Simulation summary

compound & symmetry & system & method & remark & result \\
\hline
the reaction CH3C(CH2)(CH3)N* → CH3C(CH2)CH3* + N* on Mo(321) & - & - & rev-vdW-DF2 & this method missed its lab check & E$_a$ from the adsorbed reactant 0.90 eV \\
α-quartz SiO$_2$ & - & carbon-hydrogen pair ($\mathrm{C_{O}}$–$\mathrm{H_{i}}$), charge 0, C1 symmetry & HSE06 at r2SCAN's lattice & - & d(C–H) at the defect 1.085 Å \\
gas-phase reaction GaPh3 → GaPh2 + Ph & - & - & a collision-limit estimate on PBE0-D3(BJ) & not checked against measurements & log10 of an upper bound on the high-pressure rate constant in s⁻¹ at 200 °C -18.8; log10 of an upper bound on the high-pressure rate constant in s⁻¹ at 300 °C -11.9; log10 of an upper bound on the high-pressure rate constant in s⁻¹ at 400 °C -7.0 \\
clean W(110) & - & AlCl3 adsorbed on a full inhibitor layer of aniline (bound by aniline → C6H6N* + ½ H2; 2.0 per nm²), less one molecule per cell,, 1.48 nm² cell, gas at 10 Pa & transition-state theory on rev-vdW-DF2//r2SCAN+rVV10 & not checked against measurements; with estimated vibrations & log10 of the equilibrium fractional coverage by the intact molecule at 250 °C, ignoring reactions 0.0 \\
cleavage of adsorbed AlH(CH$_3$) into adsorbed Al(CH$_3$) and H on CoAl(110) & - & - & non-spin-polarized r2SCAN+rVV10//rev-vdW-DF2 & the same calculation in rev-vdW-DF2 missed its lab check; these minima needn't be the lowest & E$_a$ (forward, from the last local minimum before the TS) 0.037 eV; barrier of the reverse reaction from the nearest minimum on the product side of the transition state 0.130 eV \\
a-InGaZnO (In:Ga:Zn = 2:1:2) & - & O atom (bonded to 2 In and 1 Zn; 3.95 Å from the defect) at an O vacancy (charge +2; the missing O was bonded to 2 In and 1 Zn; nearest metals In at 2.3 Å, In at 2.4 Å, Zn at 2.8 Å, In at 2.8 Å and In at 3.1 Å) & r2SCAN & such values missed their lab check; a learned potential made the glass & electric quadrupole coupling constant C_Q of the O-17 nucleus 3.92 MHz; EFG asymmetry parameter η 0.21 \\
ZnInGaO$_4$ & R3m & magnesium atom occupying an indium lattice site, ordered model, charge -1, no free-carrier scattering, 1e20 defects/cm³ & PBEsol (partly with r2SCAN force constants) + T-matrix and Boltzmann transport & the same calculation in r2SCAN missed its lab check on dopants that give free carriers; the defect's scattering is probably a little low; the real, disordered material conducts heat much less well & average defect scattering rate of 0.5 THz phonons from the force-constant difference alone 0.0058 ns⁻¹; average defect scattering rate of 1 THz phonons from the force-constant difference alone 0.089 ns⁻¹; average defect scattering rate of 1.5 THz phonons from the force-constant difference alone 0.39 ns⁻¹; average defect scattering rate of 2 THz phonons from the force-constant difference alone 1.0 ns⁻¹; average defect scattering rate of 3 THz phonons from the force-constant difference alone 18 ns⁻¹; average defect scattering rate of 4 THz phonons from the force-constant difference alone 23 ns⁻¹ \\
gaseous CHBr3⁺ & - & doublet, rearranged, cation of: tribromomethane & ωB97X-D3(BJ) & - & lowest Hirshfeld spin population among the bromine atoms 0.00; maximum Hirshfeld spin population ρ$_s$(Br) 0.49 \\
O interstitial in amorphous Ga-Zn-O (Ga:Zn = 1:5) & - & at a site where it rests at charge 0 as a peroxide ion, with O bonded to Zn at 1.93 Å, Zn at 1.95 Å, and O bonded to Zn at 1.95 Å, Ga at 1.98 Å & r2SCAN & a learned potential made the glass; not checked against measurements, and a related check on crystals missed; a single hole may be bound too weakly; one site in one model & correlation energy U -0.10 eV \\
a shorted capacitor of wurtzite GaN (0001) between Ag(111) electrodes & - & 8 cation planes thick, fcc Ag strained to fit the film, abrupt single-domain model & PBEsol on r2SCAN+rVV10 geometries & not checked against measurements & electric field across the film thickness (negative when opposing the polarisation) -4.4 MV/cm \\
clean, 2×1-reconstructed (001) face of silicon & - & band of the antisymmetric deformation of SiH3 bonded to Si (2 modes per cell) at the reacting site after the step SiH4(g) → SiH3* + H* (at the two atoms of one dimer (bare Si and bare Si)), 2.4 nm² cell & r2SCAN+rVV10 & not checked against measurements; this method's intensities are noisy on Si and Ge, and weak ones by twofold or more; the product may have lower forms & I$_{IR}$ per cell (E ⊥ surface) 2.7 km/mol \\
Mo-doped t-ZrO$_2$ (P42/nmc) with 12.5% of cation sites substituted and 6.25% of cation sites vacant for charge compensation & - & stress-free, one quasi-random Zr26Mo4O64 cell & PBEsol & the same calculation in r2SCAN+rVV10 missed its lab check; the tetragonal cell is distorted, and is tetragonal only on average & energy relative to the polar o-phase (Pca2_1) -6.5 meV per formula unit \\